Calculated properties

Within r2SCAN+rVV10, the reaction O-Sn(iPr)(NMe2)2* + H2O → O-Sn(iPr)(NMe2)(OH)* + HNMe2 (co-reactant's ligand exchange; following O-H* + Sn(iPr)(NMe2)3 → O-Sn(iPr)(NMe2)2* + HNMe2; the grafted Sn is bonded to one O and one OH of the surface) on hexagonal wurtzite ZnO(0001) surface hydroxylated with 5.6 bridge-bonded OH per nm² (1.08 nm² cell) (remark: the polar slab has an unscreened field) is found to have a d(Sn-O) of the new bond, product of 2.08 Å and a d(H-O) of the new bond, product of 0.97 Å.